First-principles data

Formula & Space group & System & Method & E_f [eV per atom] \\
\hline
YAcS₂ & R-3m & - & DFT (r2SCAN) & -2.27 \\
YTa5Ru4 & P4/mmm & no spin & DFT (r2SCAN) & -0.38 \\
RaPdAs & P2₁3 & - & DFT (r2SCAN) & -0.96 \\
AlGeAsO₆ & P312 & - & DFT (r2SCAN) & -1.98 \\